DFT results

At the r2SCAN level, SrGeN (space group P4/nmm, No. 129) shows a theoretical band gap of 0.00 eV.
At the r2SCAN level, Nb2W3Mo4 (space group P-3m1, No. 164) (remark: metallic, and in good metals electrons carry most of the heat) shows a bulk over shear modulus of 2.21, a longitudinal sound speed of 5.78 km/s, a transverse sound speed of 3.07 km/s, a mean sound speed of 3.43 km/s, a Debye temperature of 404 K and a minimum lattice thermal conductivity of 1.0 W/(m K).
At the HSE06 level, K3YPu2S6 (space group C2/m, No. 12) shows a theoretical band gap of 2.64 eV.
According to r2SCAN, Y2FeCo (space group Amm2, No. 38) has a states at the Fermi level per eV per atom of its element (Y 4d) of 0.64, a states at the Fermi level per eV per atom of its element (Fe 3d) of 0.69 and a states at the Fermi level per eV per atom of its element (Co 3d) of 0.68.
At the r²SCAN+rVV10 level, La5SnSb4 (space group I4/m, No. 87) shows a reflectance (450 nm) of 35 %, a reflectance (550 nm) of 32 %, a reflectance (633 nm) of 33 % and a reflectance (650 nm) of 33 %.
At the r²SCAN shifted to the HSE06 gap level, alpha-BiB3O6 (space group C2) shows an onset of direct absorption at 1 per μm of 5.85 eV, a theoretical onset above band gap of 0.56 eV, an onset of direct absorption at 10 per μm of 6.00 eV, a direct absorption at 589 nm of 0.00 per μm and an efficiency of an ideal solar cell 0.5 μm thick by direct absorption of 0.0 %.
At the r2SCAN level, EuAu2 (space group Imma, No. 74) shows a net magnetic moment of 2.35 μB/atom.
At the HSE06 level, TlCdTeBr (space group P3m1, No. 156) shows a theoretical least direct gap of 2.30 eV, a theoretical band gap with spin-orbit coupling of 2.02 eV and a theoretical least direct gap with spin-orbit coupling of 2.10 eV.